vdW-DF2 run on Ti5Al2CN2 (R-3m), lead at the titanium position (Pb_Ti) (next to 6 N), 1-in-20 replacement (remark: doubtful: it includes the strain energy of another functional's geometry) finished: substitution energy E_sub = 9.0 eV
TM run on rock-salt HfC, antimony at the hafnium position (Sb_Hf), 1-in-16 replacement (remark: doubtful: it includes the strain energy of another functional's geometry) finished: substitution energy E_sub = 6.2 eV
SevenNet-0 (machine-learned potential) run on SrZrP2O8 (P-1), selenium at the oxygen position (Se_O) (site 7 of 8), 1-in-32 replacement finished: substitution energy E_sub = 4.3 eV
r2SCAN meta-GGA run on Ag2CdGeS4 (Pmn21), lead at the germanium position (Pb_Ge), 1-in-4 replacement finished: substitution energy E_sub = 1.0 eV
r2SCAN+SOC run on Mg2Ta2Ir3 (R-3m), silver at the iridium position (Ag_Ir) (11-fold site), 1-in-12 replacement (remark: doubtful: it includes the strain energy of another functional's geometry) finished: substitution energy E_sub = 2.7 eV
DFT-LDA run on Sc3AsS2 (P-3m1), silicon at the arsenic position (Si_As), 1-in-4 replacement finished: substitution energy E_sub = 1.6 eV
mBEEF run on Pb4Sn2S3Se3 (P1), thallium at the lead position (Tl_Pb) (site 4 of 4), 1-in-8 replacement (remark: doubtful: it includes the strain energy of another functional's geometry) finished: substitution energy E_sub = 0.4 eV
rVV10 run on Hf3Te2 (I4/mmm), tantalum at the hafnium position (Ta_Hf) (13-fold site), 1-in-15 replacement finished: substitution energy E_sub = 0.8 eV
DFT-LDA run on SrZnBiF (P4/nmm), selenium at the bismuth position (Se_Bi), 1-in-8 replacement (remark: doubtful: it includes the strain energy of another functional's geometry) finished: substitution energy E_sub = -0.9 eV
HSE06 hybrid DFT run on rutile-type SiO2, chromium at the silicon position (Cr_Si), 1-in-16 replacement (remark: doubtful) finished: substitution energy E_sub = 3.1 eV
r2SCAN+D3(BJ) run on GaS (R-3m), tellurium at the sulfur position (Te_S), 1-in-26 replacement finished: substitution energy E_sub = 1.1 eV
DFT-LDA run on Na2BaMgP2O8 (P-3), nitrogen at the oxygen position (N_O) (5-fold site), 1-in-24 replacement (remark: doubtful: it includes the strain energy of another functional's geometry) finished: substitution energy E_sub = 5.6 eV
r2SCAN meta-GGA run on YbPdTl (P31m), indium at the thallium position (In_Tl), 1-in-9 replacement finished: substitution energy E_sub = -0.5 eV
DFT-LDA run on stannite Cu2ZnGeTe4, rhenium at the germanium position (Re_Ge), 1-in-5 replacement (remark: doubtful: it includes the strain energy of another functional's geometry) finished: substitution energy E_sub = 2.7 eV
r2SCAN meta-GGA run on Cd3Hg2Se4Te (P1), silver at the mercury position (Ag_Hg) (next to 2 Se and 2 Te), 1-in-6 replacement finished: substitution energy E_sub = 0.7 eV
GGA-PBEsol run on cubic HgTe (F-43m), phosphorus at the tellurium position (P_Te), 1-in-16 replacement finished: substitution energy E_sub = 0.8 eV